When Y3MnAl3SiGe (space group P-6, No. 174) (magnetic moments reversed on every other (0001) plane) is calculated with r2SCAN, the net magnetic moment is 0.00 μB/atom. When Co5Ga3 (space group Cmmm) is calculated with BLYP, the net magnetic moment is 0.55 μB/atom. We ran PBEsol on MnCo2Ni4Pt (space group Fmm2) and found that its net magnetic moment is 1.22 μB/atom. When BaCrPO6 (space group P312, No. 149) is calculated with r2SCAN, the net magnetic moment is 0.11 μB/atom. When L12 VPt3 is calculated with r2SCAN, the net magnetic moment is 0.33 μB/atom. In the lab, it shows a saturation moment per atom of 0.0253 μB (Cu3Au type, atomically ordered). When ZrV2Te4 (space group C2/m) is calculated with PBEsol, the net magnetic moment is 0.00 μB/atom. We ran r2SCAN+rVV10 on CrSeS (space group P3m1, No. 156) (in the unit cell of VSeS) and found that its net magnetic moment is 0.78 μB/atom. When Nb5CoZn4 (space group P4/mmm, No. 123) is calculated with r2SCAN (remark: doubtful), the net magnetic moment is 0.18 μB/atom.